crystal, space group, case, method, mean outward shift of the defect site's first shell of neighbours [Å], largest shift of a host atom [Å]
TiMn3, P3m1, "neutral V_Mn (site 4 of 5), 36-atom host supercell", DFT-PBEsol, -0.089, 0.127